Simulation summary

Compound; System; Functional; Remark; Result
paired Al_Hf and V_O at the 180° DW on (100) in o-HfO₂ (Pca2_1); with the tetragonal pattern reversed and the polar layers in register, charge +1, defect at (0, 0, 0) and (0.25, -0.25, 0.25) of the non-polar parent's cell, 3-fold O site, one defect per 51 Å² of wall; r2SCAN on r2SCAN+rVV10 geometries; "not checked against measurements; the defect changes its form as the wall passes; a layer can be half reversed, so the wall's places are only nominal; the wall slides freely from some places; the wall is held partway through a step, so it depends on the defects' spacing; uncorrected for its images' field, which can attract the wall"; defect–domain-wall binding energy (positive = attractive) 1.092 eV
polar orthorhombic Pca2₁ Hf₀.₅Zr₀.₅O₂ with a proton bound to O at the 180° domain wall on (100); tetragonal pattern maintained, in-register polar layers, cation planes alternating along the c axis, defect charge +1, position (0.25, 0.75, 0.25) in nonpolar parent coordinates, O site with CN = 3, DW area per defect 51 Å²; r2SCAN+rVV10; "not checked against measurements; the fixed cell favours places midway through a step; uncorrected for its images' field, which can attract the wall"; defect–domain-wall binding energy (positive = attractive) 0.065 eV
F substituting for O at a (112̄0)-oriented 180° domain wall in R3c LiNbO₃; Y-type wall, q = +1, defect at (0.25, 0.625, 0.875) in the rhombohedral cell of the paraelectric parent, 82 Å² of wall per defect; LDA on r2SCAN+rVV10 geometries; "not checked against measurements; uncorrected for its images' field, which can attract the wall"; "defect–domain-wall binding energy (positive = attractive) -0.018 eV; defect energy offset between the two domains, magnitude 0.016 eV"
O vacancy at the 180° domain boundary on the (010) plane in polar Pca2₁ ZrO₂; locally Pbca, tetragonal mode reversed, no shift of the polar layers, q = 0, 3-coordinate O site, defect at (0.25, 0.75, 0.25) in the nonpolar parent cell, 54 Å² of wall per defect; HSE06 on r2SCAN+rVV10 geometries; not checked against measurements; "defect–domain-wall binding energy (positive = attractive) 0.012 eV; defect energy offset between the two domains, magnitude 0.001 eV"